V5Mo (space group P-3m1), -1.2% biaxial strain in the (0001) plane by PET-OMAD-S (machine-learned potential) => E_strain 0.931 meV/atom, ⟨σ∥⟩ (tension positive) -0.950 GPa
HgZn3S4 (space group Cm), at 1 GPa by r2SCANh => computed band gap 2.26 eV
Ca2ScSe3 (space group C2/m) by r2SCAN-L => density of states within about 0.4 eV of the Fermi energy 0.459 states/eV per atom
Na3AsS4 (space group I-43m) by r2SCAN meta-GGA => computed minimum vertical band gap 1.963 eV
WCo (space group P4/mmm) by DFT (PBEsol) => formation enthalpy 0.01 eV per atom
antifluorite K2Te, +4.5% uniaxial strain along [001], other dimensions held by HSE06 hybrid DFT => nearest-neighbor distance averaged over all atoms 3.603 Å, shortest K–neighbor distance in the first coordination shell 3.603 Å, largest K–ligand distance in the first coordination shell 3.603 Å
Ti3WAl4 (space group C2/m) by PET-OMAD-S (machine-learned potential) => VRH shear modulus G 62.21 GPa, VRH Young's modulus 161.2 GPa, polycrystalline Poisson's ratio ν (Hill average) 0.295, longitudinal sound velocity vl (polycrystalline) 6.047 km s⁻¹, shear sound speed (polycrystalline) 3.259 km s⁻¹, θD^el 435.1 K
Ta2Zr4C3 (space group P3m1) by SevenNet-0 (machine-learned potential) => VRH shear modulus G 53.61 GPa, VRH Young's modulus 145.0 GPa, C11 270.6 GPa, C12 106.8 GPa, C13 119.8 GPa, C33 243.0 GPa